Mo(110)-(2×1) with 0.5 ML of O in threefold hollow sites, surface Mo atom (bonded to H, 2 O and 10 Mo, and to As of the adsorbate; 1.0 Å below the adsorbate-free surface's top heavy atom) beside reacted AsH3 (split into AsH (on Mo) and 2 × H (on Mo)), surface coverage 0.89 nm⁻²; r²SCAN ΔSCF on r²SCAN+rVV10 geometries (remark: its lab check passed, but had no case like this; other products may be lower); Mo 3d5/2 core-level binding energy (CLBE, Fermi-level reference, aligned to one measured peak): 228.35 eV; molybdenum 3d5/2 core-electron binding energy shift (ΔCEBE) from the same level in the substrate: 0.46 eV; ΔBE_initial(Mo 3d5/2) vs. substrate peak: 0.56 eV; Mo 3d5/2 final-state shift vs. the substrate line: -0.10 eV